GeSiO4 (Cc), on the lattice of SnSiO4 by mBJ (remark: doubtful) → direction-averaged hole mass mh (harmonic mean) 4.726 m0
orthorhombic AuHgSn8 (C222), +1.6% uniaxial strain along [100] by GGA-PBE (remark: doubtful) → density of states within about 0.2 eV of the Fermi energy 0.366 states/eV per atom
rhombohedral Na2TaNbO6 (R3), -1% biaxial strain in the (0001) plane by GGA-PBE (remark: doubtful) → direction-averaged hole mass mh (harmonic mean) 2.489 m0
CaCu5-type LaCo5, +1% uniaxial strain along [1-100] by LDA → calculated bandgap energy 0.00 eV